Computed values

hexagonal TaW₂MoSe₈ (P-6m2, No. 187), neutral antisite Mo on the Se sublattice (site 2 of 4), 36-atom cell by DFT-HSE06 => density of states N(E) averaged over approximately E_F ± 0.4 eV 0.310 states/eV per atom
orthorhombic WMoGe₂Si₂(0 1 0) (Amm2, No. 38), 4.6 Å film by HISS (remark: doubtful) => density of states N(E) averaged over approximately E_F ± 0.2 eV 0.367 states/eV per atom
tetragonal ScB₄(1 0 0) (P4/mbm, No. 127), 6.9 Å film by SevenNet-0 (machine-learned potential) => surface energy 2.01 J/m²
monoclinic SnGeSTe (Pm, No. 6), neutral vacancy on the Ge sublattice, 32-atom cell by DFT-HSE06 => calculated ε(lowest unoccupied) − ε(highest occupied) 0.000 eV
tetragonal Mg₄Co (I4/m, No. 87), Li on the Mg site, 1 in 20 by SOGGA => density of states N(E) averaged over approximately E_F ± 0.4 eV 0.644 states/eV per atom
trigonal Cd₄Zn₄S₇Se (P3m1, No. 156), Ga on the Zn site (site 3 of 4), 1 in 12 by WC (remark: doubtful: it includes the strain energy of another functional's geometry) => substitution energy 1.22 eV
tetragonal Sr₂Pt₄CuAl₃ (P-4m2, No. 115), neutral vacancy on the Al sublattice (4-fold site), 30-atom cell, from the pure elements by DFT-r2SCAN => formation energy E_f 1.86 eV
SrCrNiP2 (I-4m2), (100) surface, 3.8 Å film by PBEsol+DMFT => maximum long-time d-shell magnetic moment in the paramagnetic phase 3.021 μ_B, maximum instantaneous local moment of a d shell 3.358 μ_B
L12 Ag₃In(1 1 1), 7.2 Å film by DFT-HSE06 => calculated electronic band gap 0.00 eV
monoclinic LiLa₂ReO₆(0 1 0) (P2₁/c, No. 14), 11.3 Å film by DFT-PBEsol (remark: doubtful) => surface energy 1.14 J/m²
trigonal Ru₂Co (P-3m1, No. 164) by DFT (LDA) => density of states N(E) averaged over approximately E_F ± 0.2 eV 1.290 states/eV per atom, average v_F 4.033 10⁵ m/s, near-E_F spin polarization 0.08 %, largest local magnetic moment (spin contribution) 0.547 μ_B
wurtz-stannite Ag₂CdGeS₄ by evGW0@r²SCAN => calculated largest energy gap near the Fermi level 1.585 eV, calculated ε(lowest unoccupied) − ε(highest occupied) 1.585 eV; vs measured: Ag2CdGeS4 (orthorhombic, Pna2_1, Pna21): band gap 2.32 eV
1T-SnSe2 (P-3m1), V substituting for Sn, 25% V by GAM (remark: doubtful: the moment doesn't fit the electron count, so bands are partly filled on this k-mesh) => total magnetic moment per cell 1.377 μ_B, largest local magnetic moment (spin contribution) 1.764 μ_B
La₂AgCu, (110) film, about 8 Å thick by v2-sregTM => work function 3.08 eV
YPdBi2 (P4/nmm) by DFT-r2SCAN => E_form -0.69 eV per atom
MnAl₂O₄ spinel (Fd-3m, No. 227) by DFT-PBEsol (remark: not the ground state) => net spin moment 0.71 μB/atom
monoclinic Hf₂SnSe₅Te (Cm, No. 8), sheet, 1 layer by rVV10 (remark: doubtful) => work function 5.65 eV
tetragonal U₂Ni₂Sn(1 0 0) (P4/mbm, No. 127), 6.7 Å film by DFT-r2SCAN (remark: doubtful: this method may have relaxed the cell to another structure than the given one) => work function 3.01 eV
trigonal Sr₂OsO₆ (P-3, No. 147), Na on the Sr site, 1 in 6 by WC (remark: doubtful: it includes the strain energy of another functional's geometry) => substitution energy 5.08 eV
BaMnPtO6 (P312), (11-20) surface, 10.2 Å film by DFT-r2SCAN => CBM depth below vacuum 5.67 eV
orthorhombic ScSi (Pnma, No. 62) by DFT-r2SCAN => volume 18.1 Å³/atom
Ca2PtPd3Si4 (C222) by DFT-r2SCAN => density of states N(E) averaged over approximately E_F ± 0.4 eV 0.409 states/eV per atom
delafossite CuInO₂ (R-3m, No. 166), W on the Cu site, 1 in 7 by DFT-PBEsol (remark: doubtful: the moment doesn't fit the electron count, so bands are partly filled on this k-mesh) => total magnetic moment per cell 1.196 μ_B, largest local magnetic moment (spin contribution) 0.330 μ_B
orthorhombic Sr₂PdO₄ (Pbam, No. 55) by DFT-r2SCAN => effective mass of electrons 1.64 m_0